Calculated properties

trigonal CNb2Se2 (P-3m1), N-on-C substitution, 11.1% N
functional: r²SCAN+D3(BJ)
remark: doubtful: the cells may differ in a second way, such as a distortion that only some of them made, so their differences needn't come from the stated change
mean distance from the doped site to its 6 nearest neighbours: 2.273 Å

orthorhombic Br4Cs5H (Fmmm), Se-on-Br substitution (site 2 of 2), 1 in 12
functional: r2SCAN
remark: doubtful: the cells may differ in a second way, such as a distortion that only some of them made, so their differences needn't come from the stated change
mean distance from the doped site to its 6 nearest neighbours: 3.612 Å

rhombohedral F6NaRu (R-3), Fe-on-Ru substitution, 1 in 4
functional: PBEsol
mean distance from the doped site to its 6 nearest neighbours: 1.756 Å
change in volume per atom: -3.170 %

cubic Ba2MgMoO6 (Fm-3m), Au-on-Mg substitution, 1 in 4
functional: r2SCAN
remark: doubtful: two programs disagree under PBEsol
mean distance from the doped site to its 6 nearest neighbours: 2.209 Å

orthorhombic O4TiV (Pca21), Al-on-vanadium substitution, 1 in 8
functional: HSE06
mean distance from the doped site to its 6 nearest neighbours: 1.906 Å

orthorhombic LaO4Ta, Cd-on-Ta substitution, 1 in 4
functional: HSE06
mean distance from the doped site to its 6 nearest neighbours: 2.256 Å
change in volume per atom: -0.332 %

monoclinic GaI4K2Na (P2/m), Se-on-I substitution (next to 2 Ga, 3 K and 1 Na), 25% Se
functional: r2SCAN
mean distance from the doped site to its 6 nearest neighbours: 3.194 Å
change in volume per atom: -2.743 %

tetragonal Ba4O6Rh (I4/mmm), La-on-Ba substitution (6-fold site), 1 in 12
functional: r2SCAN
remark: doubtful: the cell, or its vacuum, may be too small for this result
mean distance from the doped site to its 6 nearest neighbours: 2.553 Å

tetragonal C4N6Ni (P42/mnm), Sb-on-Ni substitution, 1 in 4
functional: r2SCAN
remark: doubtful: the cells may differ in a second way, such as a distortion that only some of them made, so their differences needn't come from the stated change
mean distance from the doped site to its 6 nearest neighbours: 2.385 Å
change in volume per atom: 0.220 %

tetragonal BMgPtRh2 (P4/mmm), Ga-on-B substitution, 1 in 8
functional: r2SCAN
remark: doubtful: a label or description may not fit the structure that was computed
mean distance from the doped site to its 6 nearest neighbours: 2.484 Å

double perovskite Cl6Cs2NaYb, Ca-on-Na substitution, 1 in 4
functional: PBEsol
mean distance from the doped site to its 6 nearest neighbours: 2.676 Å

orthorhombic HgPbSn2Te4 (Pmmm), Au-on-Sn substitution, 1 in 8
functional: r2SCAN
remark: doubtful: the cells may differ in a second way, such as a distortion that only some of them made, so their differences needn't come from the stated change
mean distance from the doped site to its 6 nearest neighbours: 3.081 Å

trigonal N6NbTi2Zr3 (P3m1), vanadium-on-Nb substitution, 1 in 4
functional: r2SCAN
remark: doubtful: the cells may differ in a second way, such as a distortion that only some of them made, so their differences needn't come from the stated change
mean distance from the doped site to its 6 nearest neighbours: 2.181 Å

tetragonal BaCu2O2 (I41/amd), Sc-on-Ba substitution, 1 in 6
functional: r2SCAN
mean distance from the doped site to its 6 nearest neighbours: 2.185 Å
change in volume per atom: -4.707 %

monoclinic B7Mg (C2/m), Cl-on-B substitution (site 1 of 5), 1 in 56
functional: r2SCAN
remark: doubtful: the result may have an error that comes from the set-up or the analysis
mean distance from the doped site to its 6 nearest neighbours: 2.255 Å

rhombohedral BiSSeTl (R3m), Pt-on-Tl substitution, 1 in 7
functional: r2SCAN
mean distance from the doped site to its 6 nearest neighbours: 2.803 Å
change in volume per atom: -1.750 %

Ti4ZnN3 (P63/mmc), Bi substituting for Ti (6-fold site), 12.5% Bi
functional: r2SCAN
mean distance from the doped site to its 6 nearest neighbours: 2.909 Å
change in volume per atom: 12.54 %

InNbO4 (P2/c), Ag substituting for In, 25% Ag
functional: HSE06
remark: doubtful: the cells may differ in a second way, such as a distortion that only some of them made, so their differences needn't come from the stated change
mean distance from the doped site to its 6 nearest neighbours: 2.164 Å

SrSn2Se3 (C2/m), Al substituting for Sn, 1 in 10
functional: r2SCAN
mean distance from the doped site to its 6 nearest neighbours: 2.874 Å
change in volume per atom: 1.234 %

cubic O3SrTi (Pm-3m), As-on-Ti substitution, 1 in 8
functional: r2SCAN
remark: doubtful: the cell's symmetry or starting geometry may have kept it from a lower structure
mean distance from the doped site to its 6 nearest neighbours: 1.849 Å

FeSO4F (C2/c), Cd substituting for Fe, 1 in 4
functional: r2SCAN
remark: not the ground state
mean distance from the doped site to its 6 nearest neighbours: 2.230 Å
change in volume per atom: 5.911 %

orthorhombic SeV (Cmcm), Nb-on-vanadium substitution, 1 in 16
functional: r2SCAN
remark: doubtful: the run may have ended in a false, metastable or unconverged electronic or spin state
mean distance from the doped site to its 6 nearest neighbours: 2.682 Å
change in volume per atom: 0.244 %

δ-MoN (P63mc), Li-on-Mo substitution (site 1 of 2), 1 in 16
functional: r2SCAN
remark: doubtful: a reported test of magnetic order or of stability may not show what is said of it
mean distance from the doped site to its 6 nearest neighbours: 2.153 Å

monoclinic Ge2SSnTe2 (Pm), Li-on-Sn substitution (next to 3 S and 3 Te), 1 in 4
functional: r2SCAN
remark: doubtful: the result may have an error that comes from the set-up or the analysis
mean distance from the doped site to its 6 nearest neighbours: 3.052 Å